[r2SCAN meta-GGA] amorphous InGaZnO4 (cooled at 270 K/ps), O atom (bonded to 1 In, 1 Ga and 2 Zn at 1.90 to 2.27 Å), defect-free, quenched sample 4 (remark: such values missed their lab check; a learned potential made the glass): ¹⁷O quadrupolar coupling constant C_Q = -4.68 MHz, electric field gradient asymmetry parameter = 0.40